Computed values

crystal	symmetry	system	functional	remark	result
InAu₂Bi	Pmmn, no. 59	-	DFT-PBEsol	-	V/N 23.5 A^3/atom
CaAl₂B₂O₇	R32, no. 155	at 2 GPa	DFT-PBEsol	without LO-TO splitting	highest Γ-point phonon frequency 1287 1/cm
SrAuF₅	P-1, no. 2	on the lattice of CaAuF5	DFT-PBEsol	doubtful	calculated direct band gap 2.054 eV
CsLaIn₂I₆	R3, no. 146	-	DFT (LDA)	-	C13 9.98 GPa; C33 12.61 GPa; C44 4.25 GPa; ν_VRH 0.433